{"compound": "LaCu2Ge2", "space_group": "I4/mmm", "method": "DFT-r2SCAN", "volume [Å³ per atom]": 18.1}
{"compound": "La2AuI2", "space_group": "R-3m", "method": "r2SCAN+rVV10", "volume [Å³ per atom]": 36.6}